Calculated properties

With r²SCAN+rVV10, we obtain for TiMnBe [No. 63] a magnetization M of 0.00 μB per atom. Calculations on K2Ti2O5 [No. 12] with HSE06 yield a magnetization M of 0.00 μB per atom. With HSEsol, we obtain for NaLiAl2Te4 [I4] a magnetization M of 0.00 μB per atom. Calculations on Na4Ag2S3 [No. 5] with r2SCAN yield a magnetization M of 0.00 μB per atom. With PBE, we obtain for Ac2O2(CN2) [Cmce] a magnetization M of 0.00 μB per atom. Calculations on MnV4N5 [No. 63] with r2SCAN yield a magnetization M of 0.00 μB per atom. Calculations on TbCl2F [No. 15] with r2SCAN (remark: 4f moments left out) yield a magnetization M of 0.00 μB per atom. With r2SCAN, we obtain for FeNiSi [No. 189] a magnetization M of 0.00 μB per atom. With r²SCAN+U+rVV10, we obtain for CrVICl3 [C2/c] a magnetization M of 0.00 μB per atom. With r²SCAN+U+rVV10, we obtain for TlCrCl3 [No. 9] a magnetization M of 0.00 μB per atom. Calculations on GaBrCl2 [No. 12] with rev-vdW-DF2 yield a magnetization M of 0.00 μB per atom. Calculations on AgPt3O6 [No. 65] with r2SCAN (remark: the magnetic order is undecided) yield a magnetization M of 0.07 μB per atom. Calculations on LiMnBi [P4/nmm] with PBE yield a magnetization M of 0.00 μB per atom. With PBEsol, we obtain for Ag5Pb2O6 [No. 162] a magnetization M of 0.00 μB per atom. Calculations on SrAu2SnSe4 [No. 23] with HSEsol yield a magnetization M of 0.00 μB per atom. Calculations on Cs5AuSn4 [I-4] with PBE yield a magnetization M of 0.00 μB per atom.